{"formula": "Ru(0001) with adsorbed N2 and no other surface species or termination layer", "case": "molecularly adsorbed at 0.99 per nm²", "xc": "r2SCAN+rVV10", "shortest bond length between an N atom of the adsorbate and an Ru atom of the surface [Å]": 1.97, "largest adsorption-induced change in N-N bond length [Å]": 0.019}
{"formula": "NO adsorbed on bare RuAl(110)", "case": "coverage 1.00 per nm², intact", "xc": "vdW-DF2", "remark": "at best metastable, as a reacted form is lower in r2SCAN+rVV10", "shortest bond length between an N atom of the adsorbate and an Ru atom of the surface [Å]": 1.80}
{"formula": "imidazole adsorbed on bare RuO2(110)", "case": "coverage 0.85 per nm², intact", "xc": "r2SCAN+rVV10", "remark": "the slab's magnetism is unchecked; the slab's magnetism is probably much exaggerated", "shortest bond length between an N atom of the adsorbate and an Ru atom of the surface [Å]": 2.10, "maximum adsorption-induced C–N bond length change [Å]": -0.017}
{"formula": "SiCl3N(C(CH3)(NCH3))(CH3) adsorbed on Ru/Si-terminated CsCl-type RuSi(110)", "xc": "rev-vdW-DF2", "remark": "an adsorbed state has a lower form, perhaps behind a barrier; a lower, chelated state may have been missed", "closest N(ads)–Ru(surf) contact [Å]": 2.25, "longest intra-adsorbate C-N bond length [Å]": 1.48, "C–C bond distance in the adsorbate [Å]": 1.49, "intra-adsorbate N–Si bond length [Å]": 1.73, "longest intra-adsorbate Si-Cl bond length [Å]": 2.05}